{"formula": "MnNbP", "sg": "Pnma, orthorhombic", "xc": "r2SCAN", "vibrational Helmholtz energy A_vib at 50 K [meV/atom]": 46, "vibrational Helmholtz energy A_vib at 100 K [meV/atom]": 45, "vibrational Helmholtz energy A_vib at 200 K [meV/atom]": 34, "vibrational Helmholtz energy A_vib at 298 K [meV/atom]": 13, "vibrational Helmholtz energy A_vib at 600 K [meV/atom]": -90, "vibrational Helmholtz energy A_vib at 1000 K [meV/atom]": -285}
{"formula": "Ca3O6RhY", "sg": "R-3c, rhombohedral", "xc": "r2SCAN", "vibrational Helmholtz energy A_vib at 50 K [meV/atom]": 58, "vibrational Helmholtz energy A_vib at 100 K [meV/atom]": 57, "vibrational Helmholtz energy A_vib at 200 K [meV/atom]": 47, "vibrational Helmholtz energy A_vib at 298 K [meV/atom]": 30, "vibrational Helmholtz energy A_vib at 600 K [meV/atom]": -61, "vibrational Helmholtz energy A_vib at 1000 K [meV/atom]": -239}
{"formula": "Er3NdS6", "sg": "P2_1/m, monoclinic", "xc": "r2SCAN", "vibrational Helmholtz energy A_vib at 50 K [meV/atom]": 34, "vibrational Helmholtz energy A_vib at 100 K [meV/atom]": 30, "vibrational Helmholtz energy A_vib at 200 K [meV/atom]": 13, "vibrational Helmholtz energy A_vib at 298 K [meV/atom]": -16, "vibrational Helmholtz energy A_vib at 600 K [meV/atom]": -145, "vibrational Helmholtz energy A_vib at 1000 K [meV/atom]": -375}
{"formula": "BBaCuLaO5", "sg": "P4bm, tetragonal", "xc": "r2SCAN", "vibrational Helmholtz energy A_vib at 50 K [meV/atom]": 69, "vibrational Helmholtz energy A_vib at 100 K [meV/atom]": 67, "vibrational Helmholtz energy A_vib at 200 K [meV/atom]": 55, "vibrational Helmholtz energy A_vib at 298 K [meV/atom]": 36, "vibrational Helmholtz energy A_vib at 600 K [meV/atom]": -59, "vibrational Helmholtz energy A_vib at 1000 K [meV/atom]": -239}
{"formula": "rhombohedral perovskite AlO3Pr", "xc": "r2SCAN", "vibrational Helmholtz energy A_vib at 50 K [meV/atom]": 71, "vibrational Helmholtz energy A_vib at 100 K [meV/atom]": 70, "vibrational Helmholtz energy A_vib at 200 K [meV/atom]": 62, "vibrational Helmholtz energy A_vib at 298 K [meV/atom]": 48, "vibrational Helmholtz energy A_vib at 600 K [meV/atom]": -31, "vibrational Helmholtz energy A_vib at 1000 K [meV/atom]": -191}
{"formula": "spinel CoMn2O4", "xc": "r2SCAN+U", "vibrational Helmholtz energy A_vib at 50 K [meV/atom]": 67, "vibrational Helmholtz energy A_vib at 100 K [meV/atom]": 66, "vibrational Helmholtz energy A_vib at 200 K [meV/atom]": 59, "vibrational Helmholtz energy A_vib at 298 K [meV/atom]": 44, "vibrational Helmholtz energy A_vib at 600 K [meV/atom]": -37, "vibrational Helmholtz energy A_vib at 1000 K [meV/atom]": -199}
{"formula": "NZP-type O12P3TlZr2", "xc": "r2SCAN", "vibrational Helmholtz energy A_vib at 50 K [meV/atom]": 86, "vibrational Helmholtz energy A_vib at 100 K [meV/atom]": 83, "vibrational Helmholtz energy A_vib at 200 K [meV/atom]": 73, "vibrational Helmholtz energy A_vib at 298 K [meV/atom]": 55, "vibrational Helmholtz energy A_vib at 600 K [meV/atom]": -30, "vibrational Helmholtz energy A_vib at 1000 K [meV/atom]": -195}
{"formula": "Cl2O7Sm2Ta2", "sg": "C2/m, monoclinic", "xc": "r2SCAN", "vibrational Helmholtz energy A_vib at 50 K [meV/atom]": 59, "vibrational Helmholtz energy A_vib at 100 K [meV/atom]": 57, "vibrational Helmholtz energy A_vib at 200 K [meV/atom]": 46, "vibrational Helmholtz energy A_vib at 298 K [meV/atom]": 26, "vibrational Helmholtz energy A_vib at 600 K [meV/atom]": -70, "vibrational Helmholtz energy A_vib at 1000 K [meV/atom]": -255}
{"formula": "Ni2O7V2", "sg": "C2/m, monoclinic", "xc": "r2SCAN+U", "vibrational Helmholtz energy A_vib at 50 K [meV/atom]": 70, "vibrational Helmholtz energy A_vib at 100 K [meV/atom]": 69, "vibrational Helmholtz energy A_vib at 200 K [meV/atom]": 60, "vibrational Helmholtz energy A_vib at 298 K [meV/atom]": 43, "vibrational Helmholtz energy A_vib at 600 K [meV/atom]": -43, "vibrational Helmholtz energy A_vib at 1000 K [meV/atom]": -212}
{"formula": "MgAl2TeO6", "sg": "C2/c", "xc": "r2SCAN", "vibrational Helmholtz energy A_vib at 50 K [meV/atom]": 79, "vibrational Helmholtz energy A_vib at 100 K [meV/atom]": 78, "vibrational Helmholtz energy A_vib at 200 K [meV/atom]": 71, "vibrational Helmholtz energy A_vib at 298 K [meV/atom]": 58, "vibrational Helmholtz energy A_vib at 600 K [meV/atom]": -15, "vibrational Helmholtz energy A_vib at 1000 K [meV/atom]": -167}
{"formula": "ZnH2C4O4", "sg": "C2/c", "xc": "r2SCAN", "vibrational Helmholtz energy A_vib at 50 K [meV/atom]": 154, "vibrational Helmholtz energy A_vib at 100 K [meV/atom]": 153, "vibrational Helmholtz energy A_vib at 200 K [meV/atom]": 145, "vibrational Helmholtz energy A_vib at 298 K [meV/atom]": 132, "vibrational Helmholtz energy A_vib at 600 K [meV/atom]": 68, "vibrational Helmholtz energy A_vib at 1000 K [meV/atom]": -59}
{"formula": "BBa3O3P", "sg": "P6_3/mmc, hexagonal", "xc": "r2SCAN", "vibrational Helmholtz energy A_vib at 50 K [meV/atom]": 60, "vibrational Helmholtz energy A_vib at 100 K [meV/atom]": 56, "vibrational Helmholtz energy A_vib at 200 K [meV/atom]": 38, "vibrational Helmholtz energy A_vib at 298 K [meV/atom]": 12, "vibrational Helmholtz energy A_vib at 600 K [meV/atom]": -106, "vibrational Helmholtz energy A_vib at 1000 K [meV/atom]": -318}
{"formula": "Mg2Sn3O8", "sg": "P63mc", "xc": "r2SCAN", "vibrational Helmholtz energy A_vib at 50 K [meV/atom]": 70, "vibrational Helmholtz energy A_vib at 100 K [meV/atom]": 69, "vibrational Helmholtz energy A_vib at 200 K [meV/atom]": 62, "vibrational Helmholtz energy A_vib at 298 K [meV/atom]": 48, "vibrational Helmholtz energy A_vib at 600 K [meV/atom]": -31, "vibrational Helmholtz energy A_vib at 1000 K [meV/atom]": -190}
{"formula": "BaS3", "sg": "P-42_1m, tetragonal", "xc": "r2SCAN+rVV10", "vibrational Helmholtz energy A_vib at 50 K [meV/atom]": 35, "vibrational Helmholtz energy A_vib at 100 K [meV/atom]": 31, "vibrational Helmholtz energy A_vib at 200 K [meV/atom]": 12, "vibrational Helmholtz energy A_vib at 298 K [meV/atom]": -18, "vibrational Helmholtz energy A_vib at 600 K [meV/atom]": -150, "vibrational Helmholtz energy A_vib at 1000 K [meV/atom]": -384}
{"formula": "Sc2Se3", "sg": "C2/m", "xc": "r2SCAN", "vibrational Helmholtz energy A_vib at 50 K [meV/atom]": 30, "vibrational Helmholtz energy A_vib at 100 K [meV/atom]": 26, "vibrational Helmholtz energy A_vib at 200 K [meV/atom]": 8, "vibrational Helmholtz energy A_vib at 298 K [meV/atom]": -22, "vibrational Helmholtz energy A_vib at 600 K [meV/atom]": -157, "vibrational Helmholtz energy A_vib at 1000 K [meV/atom]": -395}
{"formula": "BaCrCuTe3", "sg": "P2_1/m, monoclinic", "xc": "r2SCAN+rVV10", "vibrational Helmholtz energy A_vib at 50 K [meV/atom]": 21, "vibrational Helmholtz energy A_vib at 100 K [meV/atom]": 14, "vibrational Helmholtz energy A_vib at 200 K [meV/atom]": -13, "vibrational Helmholtz energy A_vib at 298 K [meV/atom]": -51, "vibrational Helmholtz energy A_vib at 600 K [meV/atom]": -213, "vibrational Helmholtz energy A_vib at 1000 K [meV/atom]": -488}
{"formula": "InAl4S7", "sg": "Pmn21", "xc": "r2SCAN", "vibrational Helmholtz energy A_vib at 50 K [meV/atom]": 48, "vibrational Helmholtz energy A_vib at 100 K [meV/atom]": 45, "vibrational Helmholtz energy A_vib at 200 K [meV/atom]": 31, "vibrational Helmholtz energy A_vib at 298 K [meV/atom]": 8, "vibrational Helmholtz energy A_vib at 600 K [meV/atom]": -103, "vibrational Helmholtz energy A_vib at 1000 K [meV/atom]": -307}
{"formula": "Na2Zn(PO4)(OH)", "sg": "P21/c", "xc": "r2SCAN", "vibrational Helmholtz energy A_vib at 50 K [meV/atom]": 98, "vibrational Helmholtz energy A_vib at 100 K [meV/atom]": 96, "vibrational Helmholtz energy A_vib at 200 K [meV/atom]": 86, "vibrational Helmholtz energy A_vib at 298 K [meV/atom]": 70, "vibrational Helmholtz energy A_vib at 600 K [meV/atom]": -14, "vibrational Helmholtz energy A_vib at 1000 K [meV/atom]": -176}
{"formula": "AuF5Mg", "sg": "P-1, triclinic", "xc": "r2SCAN", "vibrational Helmholtz energy A_vib at 50 K [meV/atom]": 54, "vibrational Helmholtz energy A_vib at 100 K [meV/atom]": 52, "vibrational Helmholtz energy A_vib at 200 K [meV/atom]": 38, "vibrational Helmholtz energy A_vib at 298 K [meV/atom]": 16, "vibrational Helmholtz energy A_vib at 600 K [meV/atom]": -89, "vibrational Helmholtz energy A_vib at 1000 K [meV/atom]": -284}
{"formula": "P8Sr5", "sg": "C2/m, monoclinic", "xc": "r2SCAN+rVV10", "vibrational Helmholtz energy A_vib at 50 K [meV/atom]": 38, "vibrational Helmholtz energy A_vib at 100 K [meV/atom]": 35, "vibrational Helmholtz energy A_vib at 200 K [meV/atom]": 18, "vibrational Helmholtz energy A_vib at 298 K [meV/atom]": -9, "vibrational Helmholtz energy A_vib at 600 K [meV/atom]": -132, "vibrational Helmholtz energy A_vib at 1000 K [meV/atom]": -355}
{"formula": "CaZn5", "sg": "P6/mmm, hexagonal", "xc": "r2SCAN", "vibrational Helmholtz energy A_vib at 50 K [meV/atom]": 25, "vibrational Helmholtz energy A_vib at 100 K [meV/atom]": 20, "vibrational Helmholtz energy A_vib at 200 K [meV/atom]": -2, "vibrational Helmholtz energy A_vib at 298 K [meV/atom]": -36, "vibrational Helmholtz energy A_vib at 600 K [meV/atom]": -182, "vibrational Helmholtz energy A_vib at 1000 K [meV/atom]": -437}
{"formula": "InO12P3Zr2", "sg": "R-3c, rhombohedral", "xc": "r2SCAN", "vibrational Helmholtz energy A_vib at 50 K [meV/atom]": 86, "vibrational Helmholtz energy A_vib at 100 K [meV/atom]": 83, "vibrational Helmholtz energy A_vib at 200 K [meV/atom]": 72, "vibrational Helmholtz energy A_vib at 298 K [meV/atom]": 55, "vibrational Helmholtz energy A_vib at 600 K [meV/atom]": -31, "vibrational Helmholtz energy A_vib at 1000 K [meV/atom]": -197}
{"formula": "BiLaO3", "sg": "R-3, rhombohedral", "xc": "r2SCAN", "vibrational Helmholtz energy A_vib at 50 K [meV/atom]": 45, "vibrational Helmholtz energy A_vib at 100 K [meV/atom]": 41, "vibrational Helmholtz energy A_vib at 200 K [meV/atom]": 25, "vibrational Helmholtz energy A_vib at 298 K [meV/atom]": -1, "vibrational Helmholtz energy A_vib at 600 K [meV/atom]": -119, "vibrational Helmholtz energy A_vib at 1000 K [meV/atom]": -334}
{"formula": "Cu3Ho3Sb4", "sg": "I-43d, cubic", "xc": "r2SCAN", "vibrational Helmholtz energy A_vib at 50 K [meV/atom]": 22, "vibrational Helmholtz energy A_vib at 100 K [meV/atom]": 17, "vibrational Helmholtz energy A_vib at 200 K [meV/atom]": -7, "vibrational Helmholtz energy A_vib at 298 K [meV/atom]": -43, "vibrational Helmholtz energy A_vib at 600 K [meV/atom]": -198, "vibrational Helmholtz energy A_vib at 1000 K [meV/atom]": -462}